Calculations on the boron interstitial at site 3 (3 Ti, 4 Ge and 1 Si neighbours) in an amorphous Ti0.50(Si,Ge)0.50 contact layer on Si0.5Ge0.5 (sample 16) with HSE06 + SOC yield a segregation energy relative to the bulk of -0.236 eV and a ΔΦ_Bn of 0.0447 eV.
With r²SCAN (VASP, relaxed), we obtain for S substituted for Ge in an amorphous Ti0.50(Si,Ge)0.50 contact layer on Si0.5Ge0.5 (wide sample 7, site 15, 5 Ti and 1 Ge neighbors) a segregation energy relative to the bulk of -3.15 eV, a ΔΦ_Bn of -0.0181 eV and a dopant-induced volume change of 1.59 Å3.
With PET-MAD (a learned potential, unrelaxed), we obtain for Ga for Si in the film (site 5, with 6 Ti and 3 Si as neighbours) at a contact of amorphous Ti0.50Si0.50 on Si, sample 2 a segregation energy relative to the bulk of 0.218 eV.
With PET-MAD (a learned potential, unrelaxed), we obtain for In for Si in plane 3 (site 1, with 4 Si as neighbours) at a contact of amorphous Ti0.33Si0.67 on Si, sample 2 a segregation energy relative to the bulk of 0.188 eV.
With r²SCAN (VASP, relaxed), we obtain for wide model 9 of the a-Ti0.50(Si,Ge)0.50/Si0.5Ge0.5 interface with Sn_Ge in plane 2 (site 5, first shell of 3 Ge and 1 Si) a segregation energy relative to the bulk of -0.337 eV, a ΔΦ_Bn of -0.0349 eV and a dopant-induced volume change of 6.22 Å3.
Calculations on Se for Ge in the film (site 1, with 4 Ti, 2 Ge and 1 Si as neighbours) at a contact of amorphous Ti0.50(Si,Ge)0.50 on Si0.5Ge0.5, sample 22 with r²SCAN (VASP, relaxed) yield a segregation energy relative to the bulk of -2.42 eV, a ΔΦ_Bn of 0.0502 eV and a dopant-induced volume change of 3.45 Å3.
Calculations on the P-doped a-Ti0.50Si0.50/Si contact (sample 11, dopant on Si site 11 in the film, coordination 4 Ti + 4 Si) with r²SCAN (VASP, relaxed) yield a segregation energy relative to the bulk of -0.396 eV, a ΔΦ_Bn of -0.0018 eV and a dopant-induced volume change of -1.21 Å3.
Calculations on the Sn-doped a-Ti0.62Si0.38/Si contact (sample 1, dopant on Si site 13 in the film, coordination 8 Ti + 2 Si) with PET-MAD (a learned potential, unrelaxed) yield a segregation energy relative to the bulk of -0.0588 eV.
Calculations on sample 1 of the contact of amorphous Ti0.50Si0.50 on silicon with Si replaced by As at plane 2, site 1 (4 Si neighbours) with PET-MAD (a learned potential, unrelaxed) yield a segregation energy relative to the bulk of -0.154 eV.
Calculations on Si-site Se at the junction of amorphous Ti0.50Si0.50 with Si (wide sample no. 3, plane 1, site no. 6, local environment: 5 Ti, 2 Si) with PET-MAD (a learned potential, unrelaxed) yield a segregation energy relative to the bulk of -1.26 eV.
With r²SCAN (VASP, relaxed), we obtain for C substituting for Ge in an amorphous Ti0.33(Si,Ge)0.67 contact film on Si0.5Ge0.5 (sample 2, site 9, 7 Ti and 1 Si neighbors) a segregation energy relative to the bulk of 0.0411 eV, a ΔΦ_Bn of -0.0601 eV and a dopant-induced volume change of -5.16 Å3.
With r²SCAN (VASP, unrelaxed, k points: 6), we obtain for Ga for Si in plane 3 (site 1, with 1 Ge and 3 Si as neighbours) at a contact of amorphous Ti0.33(Si,Ge)0.67 on Si0.5Ge0.5, sample 3 a segregation energy relative to the bulk of 0.204 eV and a ΔΦ_Bn of 0.612 eV.
Calculations on the As-doped a-Ti0.33(Si,Ge)0.67/Si0.5Ge0.5 interface (sample 3, dopant on Si site 2 of the film, next to 2 Ti, 3 Ge and 1 Si) with PET-MAD (a learned potential, unrelaxed) yield a segregation energy relative to the bulk of -0.363 eV.
With PET-MAD (a learned potential, unrelaxed), we obtain for substitutional As on Si site 1 (1 Co and 3 Si neighbors) in layer 1 of the a-Co0.50Si0.50/Si interface (sample 2) a segregation energy relative to the bulk of -0.252 eV.
Calculations on substitutional Al on Ge site 4 (2 Ti, 3 Ge and 1 Si neighbors) in the amorphous Ti0.33(Si,Ge)0.67 contact film on Si0.5Ge0.5 (sample 4) with r²SCAN (VASP, relaxed) yield a segregation energy relative to the bulk of -1.04 eV, a ΔΦ_Bn of 0.00417 eV and a dopant-induced volume change of -0.355 Å3.
With PET-MAD (a learned potential, unrelaxed), we obtain for substitutional S on Ge site 2 (5 Ge neighbors) in the film of the amorphous Ti0.50Ge0.50/Ge contact (sample 4) a segregation energy relative to the bulk of -1.32 eV.
With PET-MAD (a learned potential, unrelaxed), we obtain for substitutional Sb on Si site 3 (1 Ti and 4 Si neighbors) in layer 1 of the a-Ti0.33Si0.67/Si interface (sample 3) a segregation energy relative to the bulk of 0.00341 eV.
Calculations on the boron dopant occupying void site 1, next to 2 Pt, in the amorphous Pt0.50Si0.50 layer of a contact to silicon (sample 3) with r²SCAN (VASP, relaxed) yield a segregation energy relative to the bulk of 0.269 eV, a ΔΦ_Bn of -0.0216 eV and a dopant-induced volume change of 5.87 Å3.
Calculations on Sb for Ge in plane 3 (site 5, with 1 Ge and 3 Si as neighbours) at a contact of amorphous Ti0.50(Si,Ge)0.50 on Si0.5Ge0.5, wide sample 6 with PET-MAD (a learned potential, unrelaxed) yield a segregation energy relative to the bulk of -0.185 eV.
Calculations on Al for Si in the film (site 5, with 6 Ti and 2 Si as neighbours) at a contact of amorphous Ti0.50Si0.50 on Si, sample 6 with r²SCAN (VASP, relaxed) yield a segregation energy relative to the bulk of -0.482 eV, a ΔΦ_Bn of 0.0313 eV and a dopant-induced volume change of 0.816 Å3.
With HSE06 + SOC, we obtain for the P_Si defect coordinated to 2 Ge and 2 Si at site 2 in plane 3 of Si0.5Ge0.5/a-Ti0.50(Si,Ge)0.50 junction sample 12 a segregation energy relative to the bulk of -0.675 eV and a ΔΦ_Bn of -0.914 eV.
Calculations on sample 21 of the contact of amorphous Ti0.50Si0.50 on silicon with Si replaced by B at plane 3, site 1 (4 Si neighbours) with r²SCAN (VASP, relaxed, k points: 6) yield a segregation energy relative to the bulk of -0.516 eV, a ΔΦ_Bn of 0.565 eV and a dopant-induced volume change of -12.6 Å3.
With PET-MAD (a learned potential, unrelaxed), we obtain for sample 1 of the contact of amorphous Ni0.50Si0.50 on silicon with Si replaced by B at plane 2, site 2 (4 Si neighbours) a segregation energy relative to the bulk of 0.0294 eV.
With PET-MAD (a learned potential, unrelaxed), we obtain for the a-Ti0.33Si0.67/Si interface (sample 4) with C in a cavity of the amorphous film (site 3, no adjacent atoms) a segregation energy relative to the bulk of 1.22 eV.
With r²SCAN (VASP, relaxed, spin orbit: False), we obtain for Sn for Si in plane 3 (site 1, with 4 Si as neighbours) at a contact of amorphous Hf0.50Si0.50 on Si, sample 4 a segregation energy relative to the bulk of 0.00657 eV, a ΔΦ_Bn of -0.0423 eV and a dopant-induced volume change of 6.70 Å3.
Calculations on sample 2 of the contact of amorphous Co0.50Si0.50 on silicon with Si replaced by Sn at plane 3, site 3 (4 Si neighbours) with r²SCAN (VASP, relaxed) yield a segregation energy relative to the bulk of -0.075 eV, a ΔΦ_Bn of -0.0168 eV and a dopant-induced volume change of 7.16 Å3.
With r²SCAN (VASP, relaxed), we obtain for sample 1 of the contact of amorphous Zr0.50Si0.50 on silicon with Si replaced by Sn at plane 2, site 3 (4 Si neighbours) a segregation energy relative to the bulk of -0.17 eV, a ΔΦ_Bn of -0.0112 eV and a dopant-induced volume change of 8.39 Å3.
With r²SCAN (VASP, unrelaxed), we obtain for As for Ge in plane 2 (site 2, with 4 Ge as neighbours) at a contact of amorphous Ti0.50Ge0.50 on Ge, sample 1 a segregation energy relative to the bulk of -0.415 eV and a ΔΦ_Bn of -0.346 eV.
Calculations on sample 3 of the contact of amorphous Hf0.50Si0.50 on silicon with Si replaced by P at plane 4, site 1 (4 Si neighbours) with HSE06 + SOC yield a segregation energy relative to the bulk of -0.404 eV and a ΔΦ_Bn of -0.396 eV.
With r²SCAN (VASP, relaxed), we obtain for sample 1 of the contact of amorphous Ti0.50Ge0.50 on germanium with Ge replaced by Ga at plane 2, site 2 (4 Ge neighbours) a segregation energy relative to the bulk of -0.0708 eV, a ΔΦ_Bn of 0.278 eV and a dopant-induced volume change of -0.652 Å3.